At the r²SCAN+rVV10 level, the band of the Ti-Cl stretch of Cl bonded to Mo and Ti (one mode per cell) at the reacting site before the step TiCl2* → TiCl* + Cl* (earlier: TiCl4 dissociates at its bond to Cl, then the fragment gives Cl to the face) on bare Mo(110) (1.1 nm² cell) (remark: not checked against measurements) shows an integrated IR absorption intensity per cell, polarised along the surface normal of 1.9 km/mol.
According to r²SCAN+rVV10, β-Si3N4(10-10) with 4.5 NH2 and 4.5 NH per nm², in which Br has replaced 4.5 NH2 per nm² (1.32 nm² cell) has an E_VBM − E_vac for the upper half of the slab of -6.24 eV and a CBM of the slab's upper half vs. vacuum of -1.82 eV.
At the transition-state theory on r²SCAN+rVV10 level, the reaction O-H* + CrCp2 → O-Cr(C5H5)* + CpH (first ligand exchange) on alpha-cristobalite SiO2 (101) surface, single silanol coverage 4.9 /nm² (1.63 nm² cell) (remark: this method missed its lab check on barriers; a spin crossing wasn't calculated; the products lie above the transition state) shows a lg(k/s⁻¹), adsorbed state → TS, at 100 °C of -1.2, a lg(k/s⁻¹), adsorbed state → TS, at 200 °C of 1.7, a lg(k/s⁻¹), adsorbed state → TS, at 300 °C of 3.5 and a lg(k/s⁻¹), adsorbed state → TS, at 400 °C of 4.9.
At the DD-RSH-CAM level, an Au dopant on a Sr site (Au_Sr) in cubic SrTiO3 (remark: this charge state isn't settled) shows a nearest-neighbor Au-O distance (charge state +3) of 1.97 Å, an off-centre displacement of the Au atom at charge +3 of 0.67 Å, a nearest-neighbor Au-O distance (charge state +1) of 1.97 Å, an off-centre displacement of the Au atom at charge +1 of 1.48 Å, a nearest-neighbor Au-O distance (charge state -1) of 2.73 Å and an off-centre displacement of the Au atom at charge -1 of 0.03 Å.
At the ωB97M-V//ωB97X-D3(BJ) level, the gas-phase dissociation MnCp(CO)2(OH2)⁺ → MnCp(CO)(OH2) + CO⁺ (remark: not checked against measurements; the double hybrid and the other functionals disagree; a ground state's spin is unsure) shows a dissociation energy at 0 K of 9.27 eV.
At the r²SCAN ΔSCF on r²SCAN+rVV10 geometries level, an N atom (bonded to 2 N, and to W of the surface) of intact adsorbed benzotriazole on bare W(110) (coverage 0.88 per nm²) (remark: not checked against measurements) shows a core-level N 1s binding-energy shift (relative to N bonded to 2 N in gaseous benzotriazole, after adding the adsorbate-free surface's work function) of -2.11 eV, an initial-state part of the N 1s shift (relative to N bonded to 2 N in gaseous benzotriazole, after adding the adsorbate-free surface's work function) of 0.99 eV and a final-state (screening) part of the N 1s shift (relative to N bonded to 2 N in gaseous benzotriazole, after adding the adsorbate-free surface's work function) of -3.10 eV.
According to rev-vdW-DF2, an ordered monolayer of the amine C6H7N (R-NH2 → RNH2*, R = phenyl) on bare Pd(111) substrate (5.09 molecules per nm², 2 per cell) (remark: not checked against measurements; r2SCAN+rVV10's magnetism here may be an artefact) has a bare-substrate work function of 5.59 eV.
According to rev-vdW-DF2, the reaction RhCp(CO)2* → RhCp(CO)* + CO* on Rh(211) precovered with 7.3 CO per nm² (1.78 nm² cell) (remark: this method missed its lab check on clean surfaces' barriers) has an activation energy from the adsorbed reactant of 0.14 eV, a transition-state energy referenced to the vapor-phase reactant of -3.34 eV and a transition-state destabilisation relative to the clean surface, both energies referenced to the gas (positive = less stable) of 1.27 eV.
At the DFT (r2SCAN) level, an extra In atom in amorphous Ru37Ta37N26 (relaxed from the largest voids, mean over sites) (remark: not checked against measurements; a learned potential made the glass) shows a solution energy with bulk indium as the reference state of 1.84 eV.
At the r²SCAN + T-matrix level, a Zr dopant on a Ga site (Zr_Ga) in zinc indium gallium oxide (ZnInGaO4) (space group R3m) (ordered model, charge +1) (remark: not checked against measurements; the defect's scattering is probably a little low; a charged defect's resonance can depend on the cell's size; the real, disordered material conducts heat much less well) shows a first (lowest) phonon-scattering resonance frequency, from phase shifts, whether sharp or broad of 3.0 THz.
According to LAK on r²SCAN geometries, a Zn atom (bonded to 4 O; 3.67 Å from the defect) at interstitial H (charge -1; as H on metal; nearest metals Zn at 1.7 Å, Ga at 2.0 Å, Zn at 2.0 Å, Ga at 3.1 Å and Zn at 3.2 Å) in a-In–Ga–Zn–O with cation ratio In:Ga:Zn = 2:1:2 (remark: such values missed their lab check; a learned potential made the glass; usually not the lowest form at this charge; the sign means little, as η is near 1) has a zinc-67 quadrupolar coupling C_Q of -17.3 MHz.
According to HISS, Al-on-Zr substitutional defect near the amorphous ZrO2/amorphous Al2O3 heterointerface (2.7 Å into the amorphous ZrO2 from interface 1, at a site bonded to 8 O, Fermi level at the VBM of amorphous ZrO2, against fcc Al and hcp Zr) (remark: one site in one model; a hybrid's energy for a metal is a doubtful reference; not checked against measurements) has a formation energy (q = 0) of 4.72 eV.
According to DFT (r2SCAN), a defect pair of a C dopant on an O site and a La dopant on a Hf site (C_O–La_Hf) in monoclinic HfO2 (charge 0, at a 4-fold site of O, C1 symmetry, atom: the defect's C, with 1 O, 3 Hf and 1 La as neighbours) has an Einstein frequency along the stiffest axis (all other atoms fixed) of 805 cm^-1, an Einstein-oscillator wavenumber ν̃_E for one atom vibrating along its second-stiffest axis in an otherwise rigid lattice of 786 cm^-1 and an Einstein wavenumber along the softest principal axis (all other atoms fixed) of 447 cm^-1.
According to CCSD(T)//ωB97X-D3(BJ), the gas-phase dissociative ionization e⁻ + Mo(NMe2)2 → Mo(NMe2) + NMe2⁺ (rearranged) + 2 e⁻ (remark: not checked against measurements) has a minimum energy thermochemically required for the reaction at 0 K of 9.09 eV.
At the DFT (r2SCAN) level, an In atom (bonded to 5 O at 2.03 to 2.48 Å) in a-In–Ga–Zn–O with cation ratio In:Ga:Zn = 1:1:4 (defect-free, quenched sample 6) (remark: such values missed their lab check, which had only other elements; a learned potential made the glass) shows a QCC C_Q for In-115 of -271 MHz and an electric field gradient asymmetry parameter of 0.09.
At the r²SCAN with HSE06 band edges level, interstitial Fe in rutile MgF2 (space group P42/mnm) (remark: a lower state may be missing; an unsure finite-size correction) shows an E_ZPL (hole capture, initial charge +1) of 5.79 eV, a Franck–Condon relaxation energy on hole trapping by the +1 charge state of 2.00 eV and a free-to-bound emission linewidth at 300 K (hole capture in charge state +1) of 0.90 eV.
According to r²SCAN+rVV10, a short-circuited capacitor of tetragonal P4mm BaTiO3(001) with O-terminated RuO2(110) electrodes (11 cation planes thick, ending in TiO2, rutile RuO2 strained to fit the film, abrupt single-domain model, polarity named as it started) (remark: not checked against measurements) has an average out-of-plane polar off-centering of cations relative to anions in the bulk of 0.14 Å.
At the PBEsol on HSE06 geometries level, a defect pair of antisite N on the B sublattice and a vacant B site (N_B–Va_B) in hexagonal BN (at the measured lattice, charge -2, spin 1/2, about C1 symmetry, nucleus: N with 1 N at 1.42 Å and 2 B at 1.46 to 1.52 Å, 1.42 Å from the atom with the most spin) shows a ¹⁴N isotropic hyperfine coupling constant of -3.26 MHz, a ¹⁴N anisotropic hyperfine constant b (A∥ = a + 2b) of 1.73 MHz, a ¹⁴N NQCC of 4.95 MHz and a ∫(ρ↑ − ρ↓) dV over the atom's Voronoi cell of 0.032 electrons.
At the DD-PBE0 on HSE06 geometries level, a defect pair of a Hf dopant on an Al site and a vacant O site (Hf_Al–Va_O) in theta-Al2O3 (charge 0, spin 1/2, on the Al site with 6 O at a mean 1.93 Å and the O site with 3 Al at a mean 1.79 Å, about Cs symmetry, nucleus: Hf with 5 O at 2.07 to 2.27 Å, part of the defect and with the most spin) shows a ∫(ρ↑ − ρ↓) dV over the atom's Voronoi cell of 0.484 electrons.
At the DFT (r2SCAN) level, an In atom (bonded to 6 O at 2.11 to 2.45 Å) in a-In–Ga–Zn–O with cation ratio In:Ga:Zn = 3:2:1 (defect-free, quenched sample 7) (remark: such values missed their lab check, which had only other elements; a learned potential made the glass) shows a QCC C_Q for In-115 of 94 MHz and an electric field gradient asymmetry parameter of 0.41.
According to PBEsol on HSE06 geometries, Be on Zr's site in monoclinic ZrO2 (space group P21/c) (charge -1, spin 1/2, about C1 symmetry, nucleus: O with 3 Zr at 2.10 to 2.20 Å and 1 O at 2.19 Å, 2.19 Å from the atom with the most spin) (remark: this charge is never the stable one) has an isotropic hyperfine interaction with the oxygen-17 nucleus of -38.2 MHz, a ¹⁷O dipolar hyperfine coupling T (A∥ = a_iso + 2T) of -50.5 MHz, a ¹⁷O quadrupolar coupling constant CQ of -5.34 MHz and a ∫(ρ↑ − ρ↓) dV over the atom's Voronoi cell of 0.329 electrons.
According to r²SCAN ΔSCF, an added Al atom (bonded to 1 O at 1.79 Å and 4 N at 2.09 to 2.15 Å; 0.3 Å outside the electrode's outer plane) at Al on Ti's site (0.3 Å outside the electrode's outer plane) in a stack of amorphous Ta2O5 capacitor with TiN(001) electrodes and 5.2 excess O atoms per nm² (remark: atoms' shifts narrowly missed their lab check; one small model of the interface; the oxide's binding energies are probably too high) has an Al 2p XPS peak position in binding energy (EF = 0, calibrated to one measured peak) of 74.47 eV.
According to harmonic transition-state theory on optB88-vdW//rev-vdW-DF2, the reaction Ni(CH2CHCH2)2* → Ni(CH2CHCH2)* + CH2CHCH2* on Ni-terminated δ-Ni2Si(100) (axes b < a < c) precovered with 5.7 Cl per nm² (1.05 nm² cell) (remark: the same calculation in rev-vdW-DF2 missed its lab check on clean surfaces' barriers; the saddle has no imaginary mode on a rigid slab; close to its periodic image, so may depend on the cell's size; may be too fast, as any rise to the separated fragments isn't counted) has a log10(kf/s⁻¹) at 200 °C of 7.2, a log10(kf/s⁻¹) at 300 °C of 8.2, a log10(kf/s⁻¹) at 400 °C of 8.9 and a log₁₀ of the reaction probability per gas-surface collision at 300 °C, without blocking by the layer of 0.0.
According to r²SCAN+rVV10 on rev-vdW-DF2 geometries, an ordered monolayer of the thiol C4H10S (R-SH → RS* + ½ H2, R = butyl) on bare Al(111) substrate (3.63 molecules per nm², 1 per cell) (remark: this kind of calculation missed its lab check; such changes were mostly too negative; a thicker slab binds a little more weakly) has a work function shift relative to the uncoated surface of -0.92 eV.
According to hybrid DFT (HSE06), N on O's site near the interface of amorphous HfO2 on amorphous InGa3Zn2O8 (1.9 Å into the amorphous HfO2 from interface 1, at a site bonded to 3 Hf + 1 Zn) (remark: one site in one model; one charge is only metastable; includes a wider rearrangement of the stack; not converged with the cell's size; this method missed its lab check; includes rebonding) has a total mass-weighted displacement, +3/+2 of 47.7 amu^½ Å.
According to DFT (r2SCAN), Fe migration by the interstitial mechanism in NbN (space group P-6m2) has a Bader charge of Fe in the lowest-energy configuration of -0.16 e, a Fe magnetic moment in the lowest-energy configuration of 0.67 Bohr magnetons, a ΔV_rel (ground state) of 14.2 Å3, a shortest Fe-N distance in the lowest-energy state of 1.80 Å and a shortest Fe-Nb distance in the lowest-energy state of 2.31 Å.
At the RPBE on r²SCAN geometries level, an extra Ge atom in amorphous Ta4N (relaxed from the largest voids, mean over sites) (remark: the same calculation in r2SCAN missed its lab check; a learned potential made the glass; other atoms move most in some hops; single hops understate the barrier to diffusion) shows a lowest single-hop migration barrier of 1.94 eV and a solution energy at the saddle point of the lowest-barrier hop, relative to bulk Ge of 1.05 eV.
At the r²SCAN ΔSCF level, a Na dopant on a Cd site (Na_Cd) in zinc-blende CdTe (charge -1, atom: Te with 3 Cd at 2.79 Å and 1 Na at 2.95 Å, 2.9 Å from the defect) (remark: such values missed their lab check, which had only other elements) shows a Te 3d core-level shift relative to the perfect crystal of -0.64 eV, a Te 3d initial-state CLS vs. defect-free bulk of -0.74 eV and a final-state contribution to the Te 3d core-level shift relative to the perfect crystal of 0.10 eV.
According to all-electron r²SCAN ΔSCF on r²SCAN+rVV10 geometries, a C atom (bonded to 3 C; one of 2 alike) of gaseous 2,3-dimethyl-1,3-butadiene (dmbd) (isolated molecule) has a carbon 1s core-electron binding energy shift (ΔCEBE) from C bonded to 4 H in gaseous CH4 of -0.20 eV.
At the DFT (r2SCAN) level, a near-interface N vacancy complexed with 2 H atoms at Al2SiO5/GaN(0001) (1.5 Å into the GaN from interface 1, the Ga face, (0001), of GaN against Al2SiO5) (remark: one site in one model; one charge is only metastable; its depth differs with its charge; the same calculation in HSE06 missed its lab check) shows an Et − Ev (+1/0), GaN of 2.53 eV, an Et − Ev (+1/-1), GaN of 2.62 eV and an Et − Ev (0/-1), GaN of 2.71 eV.
At the harmonic transition-state theory on r²SCAN+rVV10//rev-vdW-DF2 level, the surface reaction Al(CH3)Br* → Al(CH3)* + Br* on aluminum-terminated D023-ZrAl3(110) (remark: the same calculation in rev-vdW-DF2 missed its lab check on barriers) shows a log10(kf/s⁻¹) at 200 °C of 11.6, a log10(kf/s⁻¹) at 300 °C of 11.7, a log10(kf/s⁻¹) at 400 °C of 11.8 and a log10 of the backward rate constant in site⁻¹ s⁻¹ at 300 °C and unit coverages of 10.1.
At the RPBE on r²SCAN geometries level, amorphous TaB2 with one added Li atom (relaxed from the largest voids, mean over sites) (remark: not checked against measurements; a learned potential made the glass; the glass settled further at some sites) shows a solution energy with bulk lithium as the reference state of -0.08 eV.